Simulation summary

formula & symmetry & system & lab value & functional & result \\
\hline
(112)-oriented RbAg$_{3}$Cu$_{4}$Al$_{8}$Te$_{16}$ surface & I$\bar{4}$ & - & - & DFT (r2SCAN) & surface energy 0.2 J/m2 \\
(001)-oriented TaSb$_{7}$F$_{40}$ surface & P$\bar{1}$ & - & - & r²SCAN+rVV10 & surface energy 0.1 J/m2 \\
ThMoC$_{2}$ & Pnma & spin polarisation off & - & DFT (r2SCAN) & density 10.28 g/cm³; cohesive energy 7.04 eV/atom; states at Fermi level 0.223 per eV per atom \\
Ta$_{2}$SiAs$_{3}$ & P$\bar{4}$m2 & - & - & DFT (r2SCAN) & net moment 0.0 μB/atom \\
Cu2NiMn3O8 & R-3m & - & CuNi0.5Mn1.5O4 (alloy, spinel): saturation moment per atom = 0.45 μB (4.2 K) & DFT (r2SCAN) & net moment 0.5 μB/atom \\
Ag$_{18}$CoN$_{6}$Se$_{5}$O$_{18}$ & P3 & - & - & DFT (r2SCAN) & density 6.56 g/cm³; energy above competing phases 369 meV/atom; cohesive energy 3.18 eV/atom \\
NaBa$_{4}$CuO$_{4}$(CO$_{3}$)$_{2}$ & I$\bar{4}$2m & - & - & hybrid DFT (HSE06) & computed band gap 2.9 eV \\
(10$\bar{1}$0)-oriented Y$_{5}$Sb$_{3}$ surface & P6$_{3}$/mcm & - & - & r²SCAN+rVV10 & work function 3.8 eV \\
CaY$_{2}$O$_{4}$ & Fd$\bar{3}$m & Y self-interstitial & - & r²SCAN, against HSE06's band edges & defect's deepest level, from the nearer band edge 0.92 eV \\
LaSc$_{2}$O$_{4}$ & Cmcm & - & - & r²SCAN+rVV10 & energy of formation -3.7 eV/atom \\
LiNdTi2O6 & Pmc21 & - & - & the study of doping limits (r²SCAN, against HSE06's band edges) & n-type doping limit below the conduction-band bottom 0.36 eV; p-type doping limit above the valence-band top 2.31 eV \\
Mg$_{32}$SiC$_{15}$ & Im$\bar{3}$m & - & - & r²SCANh & net moment 0.0 μB/atom \\
eta-Zr$_{4}$Cu$_{2}$O & - & - & - & r²SCAN+rVV10 & net moment 0.2 μB/atom \\
Pb2GeTeSe2 & P3m1 & - & - & r²SCAN+rVV10 & energy of formation -0.4 eV/atom \\
(20$\bar{1}$)-oriented SrYPd$_{2}$ surface & P2$_{1}$/m & - & - & r²SCAN+rVV10 & surface energy 1.0 J/m2 \\
terbium pentaphosphide & P2$_{1}$/m & - & - & hybrid DFT (HSE06) & density 4.27 g/cm³ \\